Calculations on Pd substituting for Pt (site 2 of 3) in MoPt5Cu4 (P4/mmm) (20% Pd) with HISS yield an average DOS within approximately ±0.4 eV of the Fermi level of 0.425 states/eV per atom.
Calculations on the (101̄0) surface of hexagonal La₃RhNi₂Sn₃ (P6̄2m, no. 189) (6.4 Å thick film) with HISS yield an E_vac − EF of 2.60 eV.
With r2SCAN+rVV10, we obtain for tetragonal Sr₂Cu₃Ga₄Ge (P4̄m2, no. 115) an average DOS within approximately ±0.4 eV of the Fermi level of 0.369 states/eV per atom.
With GGA-PBEsol, we obtain for Mo substituting for V in VRu2Si (P4/mmm) (1 in 8) (remark: doubtful) an average DOS within approximately ±0.4 eV of the Fermi level of 1.071 states/eV per atom and a spin polarisation in the vicinity of the Fermi level of 25.67 %.
Calculations on monoclinic ZrPd₆Au₂ (C2/m, no. 12) with BEEF-vdW yield an average DOS within approximately ±0.4 eV of the Fermi level of 0.539 states/eV per atom.
Calculations on a lanthanum atom occupying a uranium lattice site (LaU) in hexagonal UOs₂ (P6₃/mmc, no. 194) (La doping level: 25%) with HSE06 yield an average DOS within approximately ±0.4 eV of the Fermi level of 0.772 states/eV per atom, a spin polarisation in the vicinity of the Fermi level of 15.31 %, a total magnetization of the cell of 4.672 μ_B and a largest local spin magnetic moment μ_spin of 1.899 μ_B.
Calculations on tetragonal TiMoN (I4₁md, no. 109) with SevenNet-0 (machine-learned potential) yield a ΔHf of -0.96 eV/atom.
With vdW-DF3-opt1, we obtain for orthorhombic CaYCu₂Ga₄ (Amm2, no. 38) (remark: doubtful: it includes the strain energy of another functional's geometry) a ΔHf of -0.49 eV/atom.
With MACE-MPA-0 (machine-learned potential), we obtain for BaThSb2 (R-3m) a compression modulus of 46 GPa.
With HSE06, we obtain for a neutral Ag vacancy in Ni4AgIn (F-43m) (24-atom cell, from the pure elements) (remark: not the ground state; doubtful: it includes the strain energy of another functional's geometry) a formation enthalpy of 1.15 eV.
With GGA-PBEsol, we obtain for the (110) surface of tetragonal WNi₂Cu (P4/mmm, no. 123) (7.5 Å thick film) an average DOS within approximately ±0.2 eV of the Fermi level of 0.704 states/eV per atom.
With r²SCAN, we obtain for a tin atom occupying a gallium lattice site (SnGa) (site 1 of 3) in orthorhombic Y₂Cu₃InGa₄ (C222, no. 21) (1 out of 12) an average DOS within approximately ±0.4 eV of the Fermi level of 0.320 states/eV per atom.
With PET-MAD-S 1.6 (machine-learned potential), we obtain for cubic Fr₂NaInF₆ (Fm3̄m, no. 225) a ΔHf of -3.00 eV/atom.
With GGA-PBEsol, we obtain for the (110) surface of chalcopyrite BeGeAs₂ (11.4 Å thick film) an E_vac − E_CBM of 4.75 eV.
With r²SCAN, we obtain for trigonal PdAuNiSn₂ (P3m1, no. 156) a ΔHf of -0.22 eV/atom.
Calculations on orthorhombic Ti₂In (Cmcm, no. 63) with r²SCAN yield a ΔHf of -0.21 eV/atom.
With LDA, we obtain for the (100) surface of tetragonal FeIr₂Ni (I4̄m2, no. 119) (7.3 Å thick film) an average DOS within approximately ±0.2 eV of the Fermi level of 1.307 states/eV per atom, a spin polarisation in the vicinity of the Fermi level of -12.92 % and a largest local spin magnetic moment μ_spin of 2.960 μ_B.
Calculations on an iridium atom occupying a tungsten lattice site (IrW) in ω-WB₂ (1 out of 16) with optPBE-vdW (remark: doubtful: it includes the strain energy of another functional's geometry) yield a substitutional energy of 1.54 eV.
With r2SCAN+SOC, we obtain for neutral arsenic on the bismuth site (AsBi) in monoclinic Rh₂AsBi (P2₁/c, no. 14) (32-atom host supercell, chemical potentials taken from the elemental phases) (remark: doubtful: it includes the strain energy of another functional's geometry) a formation enthalpy of -0.27 eV.
With HSEsol+SOC, we obtain for the (010) surface of Pb2Cd2S3Te (Cm) (4.1 Å film) (remark: doubtful: the cells may differ in a second way, such as a distortion that only some of them made, so their differences needn't come from the stated change) a calculated energy band gap of 2.63 eV.
With GGA-PBEsol, we obtain for neutral iron on the lanthanum site (FeLa) in rhombohedral La₂FePdO₆ (R3̄, no. 148) (30-atom host supercell, chemical potentials taken from the elemental phases) (remark: not the ground state) a formation enthalpy of 7.32 eV.
Calculations on a neutral vacant calcium site (VCa) in monoclinic CaPd₂P₂ (P2/m, no. 10) (30-atom host supercell, chemical potentials taken from the elemental phases) with r2SCAN+SOC (remark: doubtful: it includes the strain energy of another functional's geometry) yield a formation enthalpy of 3.16 eV.
Calculations on neutral antimony on the phosphorus site (SbP) in hexagonal Ti₄N₂PSb (P6̄m2, no. 187) (simulation box of 32 atoms) with r²SCAN yield a mean radial displacement of the defect's first coordination shell (positive outward) of 0.135 Å and a largest displacement magnitude among host-lattice atoms of 0.141 Å.
Calculations on a germanium atom occupying a phosphorus lattice site (GeP) (site 1 of 3) in monoclinic In₃Ga₂P₅ (C2, no. 5) (1 out of 15) with HSE06 (remark: doubtful: it includes the strain energy of another functional's geometry) yield a substitutional energy of 2.04 eV.
With r²SCAN, we obtain for a neutral Sb-on-Pd antisite (site 1 of 4) in Cr2Pd9Sb (P4/mmm) (24-atom cell) (remark: doubtful) a total magnetization of the cell of 14.64 μ_B.
Calculations on Y6AlTe2 (P-62m) with PET-OMat-S (machine-learned potential) yield an atomic volume of 28.1 Å3/atom.
Calculations on Tl2HgBr4 (C2/m) with PET-MAD-S 1.6 (machine-learned potential) yield a lowest optical-branch frequency at the BZ center (negative for an imaginary mode) of 19.12 cm-1.
Calculations on a (100) film of YZnSn2 (about 9 Å thick, with Ge for the outermost Sn) with SG4 yield an E_vac − EF of 3.78 eV.
With HSE06+D3(BJ), we obtain for a sheet of USbAsO6 (Cm) (1 layer) (remark: doubtful) an E_vac − E_CBM of 3.20 eV.
Calculations on a germanium atom occupying a silicon lattice site (GeSi) in hexagonal Hf₃C₂Si (P6₃/mmc, no. 194) (Ge doping level: 12.5%) with HSE06 yield an average DOS within approximately ±0.4 eV of the Fermi level of 0.237 states/eV per atom.
Calculations on orthorhombic Sc₃Ir₂Cu (Cmmm, no. 65) with r2SCAN+SOC yield a calculated energy band gap of 0.00 eV.
With BLYP, we obtain for a (100) film of YCo2BGe (about 7 Å thick (on the ordered crystal's own axes), with Pt for the outermost Co) an E_vac − EF of 3.47 eV.